Task: estimate the r2SCAN with HSE06's shift result for amorphous Nb54La32Si14 oxide (remark: a learned potential made the glass).
Answer: calculated E$_{Tauc}$ 4.53 eV and index of refraction (n) for 633 nm light 2.039

Q: What does r2SCAN with HSE06's shift give for amorphous (Ta$_{2}$O$_{5}$)$_{0.835}$(TeO$_{2}$)$_{0.165}$ (remark: a learned potential made the glass)?
A: The calculated E$_{Tauc}$ is 4.36 eV and the index of refraction (n) for 633 nm light is 2.098.